Calculated properties

According to optPBE-vdW, intermetallic Ta2Pd9Ni [P4/mmm, No. 123] has a density of states within about 0.4 eV of the Fermi energy of 0.662 states/eV per atom, an electron spin polarization in an energy window around EF of -26.74 % and a max. atomic spin moment ms of 0.479 Bohr magnetons.
According to r2SCAN meta-GGA, an arsenic atom occupying a silicon lattice site in hafnium silicide (Hf3Si2) [P4/mbm, No. 127] (site fraction 1/12) has a density of states within about 0.4 eV of the Fermi energy of 0.598 states/eV per atom.
According to r2SCAN+SOC, Pt5Se6Te4 [P-3m1] has a density of states within about 0.4 eV of the Fermi energy of 0.328 states/eV per atom.
According to LAK, intermetallic Mg3PdGa [Pmmn, No. 59] has a density of states within about 0.4 eV of the Fermi energy of 0.332 states/eV per atom.
At the r2SCAN meta-GGA level, a neutral rhodium monovacancy (9-fold site) in intermetallic Y3Rh4In7 [P-1, No. 2] (supercell size: 28 atoms) shows a density of states within about 0.4 eV of the Fermi energy of 0.503 states/eV per atom.
At the PBEsol+SOC level, Cd substituting for Al (12-fold site) in UFe4Al8 [C2/m] (1 in 16) shows a density of states within about 0.4 eV of the Fermi energy of 0.943 states/eV per atom, a net spin magnetisation per cell of 11.93 Bohr magnetons, a max. atomic spin moment ms of 1.452 Bohr magnetons and a largest magnitude of the atomic orbital moment μL of 1.366 Bohr magnetons.
According to HSE06 hybrid DFT, a cadmium atom occupying an indium lattice site (next to 1 In and 11 Pd) in intermetallic Pd13In3 [Amm2, No. 38] (site fraction 1/6) has a density of states within about 0.4 eV of the Fermi energy of 0.479 states/eV per atom.
According to MVS, intermetallic Nb6WPt [I4/mmm, No. 139] has a density of states within about 0.4 eV of the Fermi energy of 0.739 states/eV per atom.
According to DFT (PBEsol), dysprosium iron silicide (DyFeSi) [P4/nmm, No. 129] has a density of states within about 0.4 eV of the Fermi energy of 2.240 states/eV per atom, an electron spin polarization in an energy window around EF of -65.85 % and a max. atomic spin moment ms of 4.704 Bohr magnetons.
According to SCAN+rVV10, TiHf2NbTe8 [P1] has a density of states within about 0.4 eV of the Fermi energy of 0.438 states/eV per atom.
According to DFT-LDA, Ga4In4N7As [Pm, No. 6] has a density of states within about 0.4 eV of the Fermi energy of 0.063 states/eV per atom.
According to MGGAC, intermetallic YPtGa2Al4 [P4/mmm, No. 123] has a density of states within about 0.4 eV of the Fermi energy of 0.209 states/eV per atom.
At the r2SCAN meta-GGA level, neutral copper in an interstitial position in barium strontium rhenium oxide (Ba2SrReO6) [C2/m, No. 12] (supercell size: 30 atoms) (remark: doubtful: two programs disagree under PBEsol) shows a density of states within about 0.4 eV of the Fermi energy of 0.252 states/eV per atom, a net spin magnetisation per cell of 1.188 Bohr magnetons and a max. atomic spin moment ms of 0.676 Bohr magnetons.
According to DFT-LDA, molybdenum ruthenium germanide (MoRuGe4) [P21/m, No. 11] has a density of states within about 0.4 eV of the Fermi energy of 0.432 states/eV per atom.
At the HSE06 hybrid DFT level, Si5CGe4 [P1, No. 1] shows a density of states within about 0.4 eV of the Fermi energy of 0.022 states/eV per atom.
At the vdW-DF-C09 level, Nb3Se2 [I4/mmm] shows a density of states within about 0.4 eV of the Fermi energy of 0.518 states/eV per atom.
According to HSE06 hybrid DFT, a neutral strontium-on-niobium antisite defect in strontium niobium oxide (Sr3Nb4O12) [Im-3, No. 204] (supercell size: 38 atoms) has a density of states within about 0.4 eV of the Fermi energy of 0.075 states/eV per atom.
At the SG4 level, tungsten arsenide (WAs2) [C2/m, No. 12] shows a density of states within about 0.4 eV of the Fermi energy of 0.395 states/eV per atom.
According to DFT-LDA, Ge substituting for Al (next to 6 Al and 6 V) in V2Al3 [P4/m] (1 in 18) has a density of states within about 0.4 eV of the Fermi energy of 0.745 states/eV per atom.
At the DFT (PBEsol) level, intermetallic Ta3W2Mo [Cmmm, No. 65] shows a density of states within about 0.4 eV of the Fermi energy of 0.736 states/eV per atom.
At the r2SCAN meta-GGA level, intermetallic Zr2Co3Ni3 [Pmmm, No. 47] shows a density of states within about 0.4 eV of the Fermi energy of 0.483 states/eV per atom, an electron spin polarization in an energy window around EF of -73.88 % and a max. atomic spin moment ms of 1.158 Bohr magnetons.
According to r2SCAN+rVV10, a ruthenium atom occupying a cobalt lattice site (next to 4 B, 2 Co and 9 Ni) in iron cobalt nickel boride (FeCo4Ni3B4) [Amm2, No. 38] (site fraction 1/12) has a density of states within about 0.4 eV of the Fermi energy of 0.643 states/eV per atom, an electron spin polarization in an energy window around EF of -47.95 %, a net spin magnetisation per cell of 24.77 Bohr magnetons and a max. atomic spin moment ms of 2.719 Bohr magnetons.
According to HSE06 hybrid DFT, Ca substituting for Ba (12-fold site) in BaGe3 [I4/mmm] (1 in 8) has a density of states within about 0.4 eV of the Fermi energy of 0.325 states/eV per atom.
According to HSE06 hybrid DFT, a carbon atom occupying a nitrogen lattice site (site 1 of 2) in yttrium hafnium nitride (YHf2N3) [C2/m, No. 12] (site fraction 1/15) has a density of states within about 0.4 eV of the Fermi energy of 0.189 states/eV per atom.